We ran r2SCAN meta-GGA on the (110) face of orthorhombic FePtNi$_2$ in Pmmm (8.4 Å slab) (remark: doubtful: it includes the strain energy of another functional's geometry) and found that its surface energy γ is 1.9 J m⁻². We ran DFT (PBEsol) on monoclinic AlNbO$_4$ in C2/m and found that its volume is 12 A^3/atom. When a neutral Co vacancy (next to 4 Co, 4 Cu and 4 Fe) in Fe2Co3Cu3 in P4mm (32-atom cell, from the pure elements) is calculated with DFT (PBEsol), the energy of formation is 1.7 eV. When a two-dimensional crystal of monoclinic Bi$_2$Sb$_2$SeTe$_5$ in Pm (1 layer thick) is calculated with HSE06@PBE (remark: doubtful), the electron affinity (EA) is 4.1 eV. We ran DFT-LDA on a two-dimensional crystal of beta-MgCl$_2$ (4-layer) and found that its electron affinity (EA) is 2.9 eV. We ran DFT (PBE) on monoclinic CuAg$_2$TeS$_3$Cl in Cm and found that its E$_{form}$ is -0.2 eV per atom. When the (11$\bar{2}$0) face of rhombohedral VWCN in R3m (4.6 Å slab) is calculated with PET-MAD-S 1.6 (machine-learned potential), the surface energy γ is 2.7 J m⁻². When WMoSeTe3 in P21/m is calculated with HSE06@PBE, the calculated band gap is 1.2 eV. We ran PET-OMAD-S (machine-learned potential) on the (110) face of chalcopyrite CuGaSe$_2$ (4.0 Å slab) and found that its surface energy γ is 0.4 J m⁻². We ran DFT (PBEsol) on a neutral nitrogen interstitial defect (N$_{\mathrm{i}}$) in beta-MoB$_2$ (24-atom cell, Mo-rich growth conditions) (remark: doubtful: it includes the strain energy of another functional's geometry) and found that its energy of formation is 2.5 eV. We ran DFT-LDA on SnPtS4 in C2/m and found that its softest optical mode frequency at q = 0 (negative if unstable) is 97.20 cm^-1. When carbon on the phosphorus site (C$_{\mathrm{P}}$) in cubic In$_4$SbP$_3$ in P$\bar{4}$3m (1/12 substitution) is calculated with r2SCAN meta-GGA, the a is 6.011 Å, the ⟨d⟩ from the doped site to its 4 NNs is 2.231 Å and the change in cell volume per atom is -2.767 %. We ran PW91 on the (110) face of orthorhombic Mn$_2$GaAl in Pmmm (8.7 Å slab) and found that its electronic DOS g(E$_F$) is 0.739 states/eV per atom and its max. atomic spin moment m$_s$ is 3.116 μB. When a (111) thin film of CaF$_2$ (~9 Å thick) is calculated with MS2, the electron affinity (EA) is 1.2 eV. When the (010) face of monoclinic HfPt$_2$Se$_5$Te in Cm (3.8 Å slab) is calculated with DFT (PBEsol), the electron affinity (EA) is 4.9 eV. We ran DFT (PBEsol) on the (010) surface of monoclinic HfO2 in P21/c (10.3 Å film) and found that its electron affinity (EA) is 1.7 eV. In the lab, HfO2 (phase not stated) shows an electron affinity of 2.7 eV. When a sheet of WSTe in P63mc (4 layers) is calculated with DFT-LDA (remark: doubtful), the workfunction is 3.4 eV. We ran r2SCAN meta-GGA on tetragonal SiGe$_2$N$_4$ in I$\bar{4}$2d and found that its E$_{form}$ is -0.5 eV per atom. We ran DFT (PBEsol) on a neutral native titanium interstitial (Ti$_{\mathrm{i}}$) in monoclinic Pb$_2$ZrTiO$_6$ in Pm (supercell size: 30 atoms) and found that its maximum displacement of a host atom from its unrelaxed position is 0.915 Å. We ran HSE06@PBE on the (11$\bar{2}$0) face of trigonal CdZnSSe in P3m1 (8.2 Å slab) and found that its ionization energy is 6.5 eV. We ran CHGNet 0.3.0 (machine-learned potential) on rhombohedral RhPt in R$\bar{3}$m and found that its volume is 15 A^3/atom. We ran HSE06@PBE on tetragonal SnCO$_4$ in I$\bar{4}$ and found that its calculated E$_g$ (direct) is 4.864 eV. When the (100) face of tetragonal TaWMo in I4mm (9.5 Å slab) is calculated with r2SCAN+rVV10, the workfunction is 4.3 eV. We ran DFT (PBEsol) on a two-dimensional crystal of Ga$_6$Se$_5$S and found that its thickness d from the bottommost to the topmost atom is 4.846 Å, its a is 6.450 Å and its average nearest-neighbor distance around Ga (CN = 4) is 2.447 Å.